Simulation summary

Ca3PBrCl2 in #123
functional: DFT (PBEsol)
net magnetization: 0.0 Bohr magnetons per atom

PbMgI4 in #10
functional: r2SCAN+rVV10
mass density: 5.31 g cm⁻³
E_compound − E_competing phases: 19 meV/atom
crystal binding energy relative to isolated atoms: 2.75 eV/atom

PaN in #225
functional: DFT (PBE)
net magnetization: 0.0 Bohr magnetons per atom

(111)-oriented SrIr2 surface in #227
functional: r2SCAN meta-GGA
vacuum work function: 2.4 eV

B19 VPt in Pmma
functional: r2SCAN+rVV10
formation energy: -0.7 eV/atom

Ca3Si2P2N8 in P-4
functional: r2SCAN meta-GGA
formation energy: -1.3 eV/atom

monoclinic ScOF
functional: r2SCAN meta-GGA
mass density: 3.87 g cm⁻³
E_compound − E_competing phases: -28 meV/atom
crystal binding energy relative to isolated atoms: 6.66 eV/atom

diamond (111) terminated with 2/3 F and 1/3 H under −1.5% strain
functional: DFT (PBEsol)
grafting energy: 0.704 eV per site

Ti3Pt11H2 in #21
functional: r2SCAN meta-GGA
net magnetization: 0.0 Bohr magnetons per atom

Pb impurity in Ag at 620 °C and −1.5 GPa
functional: VASP (PBE)
remark: positive pressure is hydrostatic tension
binding energy of a vacancy to the solute: 0.321 eV
energy barrier for exchange: 0.308 eV
effective attempt frequency: 1.41 THz
solute diffusion coefficient as log₁₀ D (D in cm²/s): -9.517

PbSnF8 in #65
functional: HISS
calculated bandgap energy Eg from HISS: 5.29 eV
calculated Eg^dir − Eg (HISS): 0.13 eV

Cs6Al4O9 in #166
functional: r2SCAN meta-GGA
calculated energy gap: 3.4 eV